Computed values

GaAlCuCo2Ti (Pmm2, No. 25), Pmm2 ordered phase, 0% dissimilar pairs / DFT-r2SCAN / 589 nm reflectivity: 50.82 % / n at 589 nm: 4.086 / extinction coefficient κ (λ = 589 nm): 2.713 / n at 193 nm: 1.590 / extinction coefficient κ (λ = 193 nm): 2.353
ordered Na0.25Li0.75O (P1, No. 1), ordered, space group P1 / DFT-r2SCAN (remark: doubtful: the cells may differ in a second way, such as a distortion that only some of them made, so their differences needn't come from the stated change) / volume per atom: 9.9 A^3/atom
ordered Cs3Ta0.5Nb0.5Po4 (P-43m, No. 215) / DFT-HSE06 / calculated direct band gap: 1.825 eV / median photon energy hν for optical transitions: 4.913 eV
ZnSnCl6 (R-3), +1.5% biaxial strain in the (0001) plane / DFT-HSE06 / calculated band gap: 3.13 eV
C6H2F4O2 (P21/c, No. 14), at 1.5 GPa / r2SCAN+D3(BJ) (remark: doubtful) / hole conductivity effective mass (directional harmonic mean): 6.666 m₀
AuO (P21/c, No. 14) / DFT-PBEsol / volume per atom: 14.5 A^3/atom
Nb2Zr2Ge3 (C2/m, No. 12) / DFT-PBEsol / ΔHf: -0.50 eV atom⁻¹
AlVNi2 (Fm-3m, No. 225) / PET-OMat-S (machine-learned potential) / volume per atom: 12.1 A^3/atom